Simulation summary

[rev-vdW-DF2 on r²SCAN+rVV10 geometries] one Sc atom on a free-standing trigonal-prismatic (1H) MoTe₂ monolayer missing one Te atom from its upper face (remark: not checked against measurements): through-sheet diffusion barrier from above, starting at the landing site = 3.33 eV, Eb(bottom→top) through the sheet, referenced to the landing site = 0.12 eV